Simulation summary

DFT-HSE06 predicts that the (H_i + C_Si) complex in 4H-SiC [No. 186] (4H polytype, charge 0, spin 1/2, on the hexagonal site of Si, about Cs symmetry, nucleus: C with 4 Si at 1.88 to 1.89 Å, 4.35 Å from the atom with the most spin, mean of 2 alike) has an isotropic ¹³C hyperfine coupling a of 19.7 MHz, an axial ¹³C hyperfine coupling b (A∥ = a + 2b) of 1.65 MHz, a net spin on the atom (in its Voronoi cell) of 0.018 electrons, a net s spin on the atom (in its PAW sphere) of 0.003 electrons and a net p spin on the atom (in its PAW sphere) of 0.009 electrons.
DD-PBE0 on HSE06 geometries predicts that the (C_i + C_i) complex in cubic C [No. 227] (charge +1, spin 1/2, about C2h symmetry, nucleus: C with 4 C at 1.52 to 1.65 Å, 2.44 Å from the atom with the most spin, mean of 2 alike) has an isotropic ¹³C hyperfine coupling a of 9.24 MHz, an axial ¹³C hyperfine coupling b (A∥ = a + 2b) of 1.78 MHz and a net spin on the atom (in its Voronoi cell) of 0.010 electrons.
DD-PBE0 on HSE06 geometries predicts that C on Si's site next to P on Si's site in α-quartz SiO2 [P3221] (charge 0, spin 1/2, about C1 symmetry, nucleus: C with 3 O at 1.35 to 1.37 Å, part of the defect and with the most spin) (remark: this charge is never the stable one) has an isotropic ¹³C hyperfine coupling a of 505 MHz, an axial ¹³C hyperfine coupling b (A∥ = a + 2b) of 74.3 MHz and a net spin on the atom (in its Voronoi cell) of 0.680 electrons.